DFT results

Within DFT-PBEsol, Ni/Rh(111) (single adatom, 1.5% biaxial tensile strain) (remark: not checked against measurements) is found to have a hopping diffusion barrier in the easiest direction of 0.161 eV.